Computed values

A two-dimensional crystal of GST124 was studied in hybrid DFT (HSE06), where its theoretical smallest direct gap equals 0.738 eV.

Within DFT-PBEsol, In2AlGaO6 (#187) (superlattice with a 1 + 1 repeat) (remark: doubtful) is found to have a harmonic average of the effective mass of holes over crystal directions of 1.803 m0.

Within rev-vdW-DF2, ordered Nb0.5Ta0.5Si2 (#22) is found to have a theoretical E_gap of 0.00 eV.

ordered Mo0.5W0.5N (#156) (superlattice with a 4 + 4 repeat) was studied in SevenNet-0 (machine-learned potential), where its V/N equals 10.3 Å³ per atom.

Within DFT-PBEsol, Fe2SbSe (P-6m2) is found to have a D_calc of 8.316 g/cc, a mean NN distance of 2.435 Å, a unit cell dimension a of 3.826 Å, a cell parameter along the c axis of 4.920 Å and a Se–neighbour distance averaged over the 6 closest atoms of 2.500 Å.

A two-dimensional crystal of ordered In0.5Ga0.5Se was studied in PBE+D3(BJ), where its formation energy equals -0.43 eV atom⁻¹.

Ga3P2As (#8) was studied in PBEsol+D3, where its electron band mass equals 0.16 m0.

A two-dimensional crystal of platinum dioxide (bilayer, 180° twist, O on top of O) was studied in DFT (LDA), where its electron affinity (EA) equals 5.39 eV.

A two-dimensional crystal of molybdenum diselenide (two stacked monolayers, same orientation, selenium over hollow sites) was studied in rev-vdW-DF2, where its theoretical smallest direct gap equals 1.446 eV.

ScVSiGe (#4) (superlattice with a 2 + 2 repeat) was studied in PET-OMAD-S (machine-learned potential), where its V/N equals 15.5 Å³ per atom.

Within DFT-PBE, ordered Sr0.5Ca0.5H2 (#123) (superlattice with a 1 + 1 repeat) is found to have a bulk elastic modulus of 39 GPa.

Within DFT-PBEsol, CuRuRhNiAl4 (Pm) (2 + 2 superlattice) is found to have a formation energy of -0.68 eV atom⁻¹.

tetrataenite (NiFe) was studied in MS2, where its formation energy equals -0.08 eV atom⁻¹.

Within DFT-PBEsol, Y2Ir2MgAl (#51) (superlattice with a 1 + 1 repeat) is found to have a V/N of 18.6 Å³ per atom.

Cd4S2TeSe (#115) (superlattice with a 1 + 1 repeat) was studied in WC, where its harmonic average of the effective mass of holes over crystal directions equals 0.148 m0.

Within DFT (r2SCAN), HfZrSn2O8 (#2) (superlattice with a 1 + 1 repeat) is found to have a theoretical E_gap of 3.32 eV.

Within DFT (LDA), Zn4SSeTe2 (#99) (remark: doubtful: it includes the strain energy of another functional's geometry) is found to have a formation energy of -0.25 eV atom⁻¹.

Within SevenNet-l3i5 (machine-learned potential), Zn4S2TeSe (#115) (superlattice with a 1 + 1 repeat) is found to have an elastic tensor component C44 of 29.30 GPa.

Within PW91, GdC (#225) is found to have a total magnetic moment per atom of 3.62 Bohr magnetons per atom.

Within PET-MAD-S 1.6 (machine-learned potential), In2Ga2P2BiSb (#156) (superlattice with a 1 + 1 repeat) is found to have an elastic tensor component C44 of 20.43 GPa, a Poisson's ratio (Voigt–Reuss–Hill average) of 0.309, a polycrystalline longitudinal sound velocity of 3.650 km s⁻¹, a polycrystalline shear wave velocity of 1.918 km s⁻¹ and a Debye temperature from elastic constants of 210.2 K.

Within DFT-PBEsol, PbTiN2 (#46) is found to have a V/N of 15.6 Å³ per atom.

Within DFT-PBE, NiPtFe2 (#123) (superlattice with a 2 + 2 repeat) is found to have a D_calc of 11.91 g/cc, a mean NN distance of 2.573 Å, a unit cell dimension a of 2.654 Å, a cell parameter along the c axis of 14.48 Å, a Ni–neighbour distance averaged over the 12 closest atoms of 2.568 Å and a Pt–neighbour distance averaged over the 12 closest atoms of 2.678 Å.

A two-dimensional crystal of indium(III) telluride (parallel-stacked bilayer with Te directly above non-interfacial Te) was studied in PBE+D3(BJ), where its unit cell dimension a equals 4.252 Å, its mean NN distance equals 2.927 Å, its thickness between the outermost atoms equals 16.29 Å and its interlayer separation d (center to center) equals 9.383 Å.

MgCdHgTe3 (#44) was studied in DFT-PBEsol, where its harmonic average of the effective mass of holes over crystal directions equals 0.164 m0.